Simulation summary

At the r²SCAN level, TiNbCu4Al2 in P4/mmm (2 + 2 superlattice) shows a total magnetic moment per atom of 0.16 μ_B/atom.
According to r²SCAN, Ni3Cu3Rh2 in Pmmm ((1+1) SL) (remark: doubtful) has a total magnetic moment per atom of 0.37 μ_B/atom.
At the PBEsol level, NiCoPd4 in P4/nmm shows a total magnetic moment per atom of 0.70 μ_B/atom.
At the HISS level, Pt2Pd2Ni2AlGa in Pmmm (2 + 2 superlattice) (remark: doubtful: the k-mesh, or the interpolation on it, may be too coarse) shows a total magnetic moment per atom of 0.23 μ_B/atom.
At the LDA level, Ni3PtFeMn in Pmmm ((1+1) SL) shows a total magnetic moment per atom of 1.20 μ_B/atom.
According to r²SCAN, CoMnW4Ti2 in P2_1/m ((2+2) SL) has a total magnetic moment per atom of 0.19 μ_B/atom.
At the HSE12s level, Ca2Eu2As2O in Cmm2 (2 + 2 superlattice) shows a total magnetic moment per atom of 2.00 μ_B/atom.
At the PBEsol+U level, Gd2VAsO8 in I-4m2 (1 + 1 superlattice) shows a total magnetic moment per atom of 1.17 μ_B/atom.
At the r²SCAN level, Mg2CoCd3 in R-3m shows a total magnetic moment per atom of 0.27 μ_B/atom.
At the HSE06 level, BaSrCuO3 in Pmmn (2 + 2 superlattice) (remark: doubtful) shows a total magnetic moment per atom of 0.04 μ_B/atom.
According to r²SCAN, GdZr2Pd2 in I4/mmm has a total magnetic moment per atom of 1.55 μ_B/atom.
At the GAM level, Mn3Ti3O in P-31m ((2+2) SL) shows a total magnetic moment per atom of 1.35 μ_B/atom.
According to PBEsol, Zr2Fe in I4/mmm has a total magnetic moment per atom of 0.23 μ_B/atom.
According to r2SCAN+SOC, MnS2 in P-3m1 has a total magnetic moment per atom of 1.00 μ_B/atom.
According to AM05, CoRuTiSc in P4mm has a total magnetic moment per atom of 0.04 μ_B/atom.
According to OFR2, IrSrO3 in Cmcm has a total magnetic moment per atom of 0.11 μ_B/atom.